Computed values

r2SCAN meta-GGA run on RaMnCrO4 (Cc) finished: net moment = 0.4 μB per atom
r2SCAN meta-GGA run on CsRaBiThO6 (P4/nmm) finished: net moment = 0.0 μB per atom
r2SCAN meta-GGA run on Fe3B2 (Cmmm) finished: net moment = 1.4 μB per atom
HSE06 hybrid DFT run on TlAuF2 (I4/mcm) finished: net moment = 0.0 μB per atom
r2SCAN meta-GGA run on K2PdH4 (I4/mmm) finished: net moment = 0.0 μB per atom
r2SCAN meta-GGA run on LiSiON (Pmn2_1) finished: net moment = 0.0 μB per atom
r²SCAN+rVV10 run on (H3O)H2PO3 (P1) finished: net moment = 0.0 μB per atom
DFT (PBE) run on vacancy-ordered double perovskite Cs2HfBr6 (Fm-3m) finished: net moment = 0.0 μB per atom
r²SCAN+rVV10 run on BaAgAl2Ge (P4/nmm) finished: net moment = 0.0 μB per atom
r2SCAN meta-GGA run on CuBeInS3 (P6_1) finished: net moment = 0.0 μB per atom
DFT (PBE) run on NaInS2 (Fd-3m) finished: net moment = 0.0 μB per atom
r2SCAN meta-GGA run on Y3C2Cl (P-3m1) finished: net moment = 0.0 μB per atom